Task: estimate the PBEsol result for VNbC2 (space group P-6m2) (-1% biaxial strain in the (0001) plane).
Answer: strain normal to the (0001) plane 0.986 %

Task: estimate the PBE result for PbSi4C5 (space group R3m) (-1.2% biaxial strain in the (0001) plane).
Answer: strain normal to the (0001) plane 0.308 %

Task: estimate the PBE result for Sn3GeSi (space group R3m) (-2% biaxial strain in the (0001) plane).
Answer: strain normal to the (0001) plane 1.073 %

Q: What does PBEsol give for MgGeN2 (space group P3m1) (+2% biaxial strain in the (0001) plane)?
A: The strain normal to the (0001) plane is -0.982 %.

Q: What does PBEsol give for Ba2Mn2Sb2O (space group P63/mmc) (-1% biaxial strain in the (0001) plane)?
A: The strain normal to the (0001) plane is 0.850 %.

Task: estimate the PBE result for HfTiSi2C4 (space group P3m1) (+3% biaxial strain in the (0001) plane).
Answer: strain normal to the (0001) plane -1.589 %

Q: What does PBEsol give for wurtzite SiC (+0.75% biaxial strain in the (0001) plane)?
A: The strain normal to the (0001) plane is -0.155 %.

Q: What does r2SCAN give for HfTa2WC4 (space group R3m) (-1% biaxial strain in the (0001) plane)?
A: The strain normal to the (0001) plane is 0.656 %.

Task: estimate the PBEsol result for Fe2GeSi (space group P-6m2) (+1% biaxial strain in the (0001) plane).
Answer: strain normal to the (0001) plane -0.628 %

Task: estimate the PBEsol result for Ag2TaNbO6 (space group R3) (-2% biaxial strain in the (0001) plane).
Answer: strain normal to the (0001) plane 2.301 %

Task: estimate the PBE result for 2H-CuGaO2 (-1% biaxial strain in the (0001) plane).
Answer: strain normal to the (0001) plane 0.411 %

Task: estimate the r2SCAN result for δ-MoN (space group P63mc) (+1.5% biaxial strain in the (0001) plane).
Answer: strain normal to the (0001) plane -0.904 %

Task: estimate the PBEsol result for CrTiSiN (space group R3m) (+1% biaxial strain in the (0001) plane).
Answer: strain normal to the (0001) plane -0.832 %

Task: estimate the PBEsol result for IrAl5 (space group R-3c) (+0.8% biaxial strain in the (0001) plane).
Answer: strain normal to the (0001) plane -0.889 %

Q: What does rVV10 give for hexagonal GeSb4Te7 (space group P-3m1) (+1.2% biaxial strain in the (0001) plane)?
A: The strain normal to the (0001) plane is -1.284 %.

Task: estimate the PBEsol result for Nb2C (space group P-3m1) (-1% biaxial strain in the (0001) plane).
Answer: strain normal to the (0001) plane 0.607 %

Task: estimate the PBEsol result for Ga6N5P (space group P3m1) (+3% biaxial strain in the (0001) plane).
Answer: strain normal to the (0001) plane -1.437 %

Task: estimate the PBE result for α-Si3N4 (space group P31c) (+1% biaxial strain in the (0001) plane).
Answer: strain normal to the (0001) plane -0.525 %

Task: estimate the PBEsol result for O3-NaScO2 (space group R-3m) (+3% biaxial strain in the (0001) plane).
Answer: strain normal to the (0001) plane -1.384 %

Task: estimate the PBE result for Sn2HgSeTe2 (space group P-3m1) (-1.5% biaxial strain in the (0001) plane).
Answer: strain normal to the (0001) plane 2.108 %

Q: What does PBE give for PbHfO3 (space group R3m) (+1% biaxial strain in the (0001) plane)?
A: The strain normal to the (0001) plane is -0.797 %.

Q: What does r2SCAN+rVV10 give for PbCdSSe (space group R3m) (+3% biaxial strain in the (0001) plane)?
A: The strain normal to the (0001) plane is -1.924 %.

Task: estimate the PBE+D3(BJ) result for TiMoSe2S2 (space group P-6m2) (-3% biaxial strain in the (0001) plane).
Answer: strain normal to the (0001) plane 1.629 %

Q: What does PBEsol give for alpha-Ga2O3 (space group R-3c) (-0.8% biaxial strain in the (0001) plane)?
A: The strain normal to the (0001) plane is 0.609 %.